First-principles data

Ca3Mg2AgTl6Al3 (F222) by LDA (remark: doubtful: it includes the strain energy of another functional's geometry) -> energy of mixing from CaMgTl2Al and CaAgTl2Al in the I-4m2 structure -0.988 meV/atom